## a-HfO2/a-InGaZnO4 interface with a nearby oxygen vacancy, 0.0 Å into the amorphous HfO2 from interface 1, total charge +2, reaction: H in the O vacancy + H on a nearby anion → the vacancy + H2
HISS + transition-state theory with a kT/h prefactor results
remark: one path at one site in one model; may include a change elsewhere in the stack; the products have a lower arrangement; not checked against measurements
log10 of the zero-point-corrected reverse rate per second (at 125 °C): 4.2
log10 of the zero-point-corrected reverse rate per second (at 400 °C): 8.0

## a-SiO2 (4.1 OH/nm²), band of the antisymmetric Hf-Cl stretch of Cl bonded to Hf (mixed with the torsion of OH bonded to Si; one mode per cell) at the reacting site after the step O-H* + HfCl4 → O-HfCl3* + HCl, cell covering 1.5 square nanometres
DFT (PBEsol) results
remark: such values missed their lab check in r2SCAN+rVV10; one small patch, and a learned potential made the glass; the product may have lower forms; less sure, as it couples to atoms that were held
harmonic wavenumber: 325 cm-1

## monoclinic ZrO2(001) on amorphous SiO2, O atom (bonded to 2 Si at 1.62 Å with an angle of 131°; 6.7 Å into the amorphous SiO2 from the interface) in a stack
r²SCAN ΔSCF on HSE06 geometries results
remark: atoms' shifts narrowly missed their lab check; one small model of the interface; includes this model's interface dipole
core-level O 1s binding-energy shift (relative to the mean line inside the monoclinic ZrO2): 1.99 eV

## O interstitial in an amorphous In-Ga mixed oxide (In:Ga = 1:1 by moles of metal), site relaxing to an O–O peroxide dimer in the 0 charge state, with neighbors Ga at 1.90 Å and In at 2.43 Å on one end, two In at 2.12 and 2.14 Å on the other
r2SCAN meta-GGA results
remark: a learned potential made the glass; not checked against measurements, and a related check on crystals missed; the RPA puts such levels lower in energy; one site in one model
transition level below conduction band (0/-2): 0.62 eV

## an isolated pair of neutral Ta and Au atoms, lowest electronic state found, the interaction energy over the bare nuclei's repulsion
scalar-relativistic r²SCAN results
remark: not checked against measurements; lacks spin-orbit coupling, which matters here
screening function (1.1 Å apart): 0.00248
screening function (1.2 Å apart): 0.00169
screening function (1.3 Å apart): 0.00115
screening function (1.4 Å apart): 0.000773
screening function (1.5 Å apart): 0.000512
screening function (1.6 Å apart): 0.000330

## gas-phase reaction MoCl5 + Si(OSiH3)3 → MoCl4 + SiCl(OSiH3)3, second reactant: a molecular model of an E′ centre, which is a threefold Si with an unpaired electron; surface modeled: silica
PW6B95-D3(BJ)//ωB97X-D3(BJ) results
remark: not checked against measurements
reaction enthalpy at 298 K: -315.2 kJ/mol

## gas-phase bond fission of ZrOF yielding ZrF + O
PBE0-D3(BJ)//ωB97X-D3(BJ) results
remark: not checked against measurements; a ground state's spin is unsure
bond dissociation energy at 0 K: 7.75 eV

## bare (10-10) surface of wurtzite ZnO, ligand transfer O* + MoF6 → O-MoF5* + F*, which hands F to a top Zn atom (originally bonded to 3 O), simulation cell with a 1.34 nm² cross-section parallel to the surface
r²SCAN+rVV10 results
remark: not checked against measurements; a higher saddle may lie on the way; the saddle may be that of another motion
activation barrier (from the adsorbed state): 0.36 eV
transition-state energy (relative to the separated reactants): -2.02 eV
reverse barrier: 0.06 eV

## the reaction CH3NC(CH3)O* + O* → CH3NC(CH2)O* + OH* on Ru(10-11)
optB88-vdW//rev-vdW-DF2 results
remark: the same calculation in rev-vdW-DF2 missed its lab check; the barrier may be too low, as DFT didn't follow the whole path
activation barrier from the separately adsorbed reactants: 1.17 eV

## O interstitial in low-density amorphous InGaZnO4 (5.24 g/cm³), at a site where it rests at charge 0 as a peroxide ion, with O bonded to Ga at 1.93 Å, In at 2.14 Å, and O bonded to In at 2.24 Å, Zn at 2.31 Å, In at 2.31 Å
HISS results
remark: a learned potential made the glass; not checked against measurements, and a related check on crystals missed; a single hole may be bound too weakly; one site in one model
effective correlation energy U: -0.48 eV

## HfCl4 on clean Nb(110), coverage 0.81 × 10¹⁴ cm⁻², molecular state
r²SCAN+rVV10 results
remark: partly dissociated, with a bond stretched by over 18%; at best metastable, as a reacted form is lower in r2SCAN+rVV10
net Bader charge on the adsorbate: -1.54 e
work function change on adsorption: -0.47 eV

## amorphous HfO2 with 6.7 OH per nm², reaction MeSH → SMe* + H* (by S-H scission; MeSH = methanethiol), 1.19 nm² cell, gas at 10 Pa
transition-state theory on rev-vdW-DF2//r²SCAN+rVV10 results
remark: this method missed its lab check on sticking probabilities; one patch of a glass that a learned potential made; other bonds change too; the product can fall back, so it assumes a further step that takes 1 s; with estimated vibrations
log10 of the net rate per site in s⁻¹, ignoring competing reactions (150 °C): -6.3
log10 of the net rate per site in s⁻¹, ignoring competing reactions (250 °C): -7.4
log10 of the net rate per site in s⁻¹, ignoring competing reactions (350 °C): -8.2
log10 of the net rate per site in s⁻¹, ignoring competing reactions (450 °C): -8.7